AgSe2O5 in Pbcn | r2SCAN shifted to the HSE06 gap | index of refraction along a at a wavelength of 589 nm: 2.41 | RI at 589 nm (along b): 2.48 | refractive index at 589 nm for light polarized along c: 2.33
MnTiP₂O₈ in R3 | r2SCAN+U shifted to the HSE06 gap | ordinary refractive index at 589 nm: 1.88 | refractive index at 589 nm for light polarized along c: 1.90
Fr2Ag2ZrSe4 in C222 | r2SCAN+rVV10 shifted to the HSE06 gap | index of refraction along a at a wavelength of 589 nm: 2.49 | RI at 589 nm (along b): 2.43 | refractive index at 589 nm for light polarized along c: 2.48
Na₃P₃O₉·6H₂O in P1̄ | r2SCAN+rVV10 shifted to the HSE06 gap | index of refraction at 589 nm for light polarized 16° from the c-axis: 1.47 | n(589 nm) at 50° from the b axis: 1.47 | n(589 nm) at 43° from the b axis: 1.48
Cs2TlVSe4 in I-42m | r2SCAN+rVV10 shifted to the HSE06 gap | ordinary refractive index at 589 nm: 2.52 | refractive index at 589 nm for light polarized along c: 3.46
VBaS₃ in Pnma | r2SCAN shifted to the HSE06 gap | index of refraction along a at a wavelength of 589 nm: 3.77 | RI at 589 nm (along b): 2.98 | refractive index at 589 nm for light polarized along c: 3.32
Sr₄SbNTe in Cmcm | r2SCAN+rVV10 shifted to the HSE06 gap | index of refraction along a at a wavelength of 589 nm: 3.04 | RI at 589 nm (along b): 2.87 | refractive index at 589 nm for light polarized along c: 3.09
SbB₂O₄F in P3₂ | r2SCAN shifted to the HSE06 gap | ordinary refractive index at 589 nm: 1.87 | refractive index at 589 nm for light polarized along c: 1.92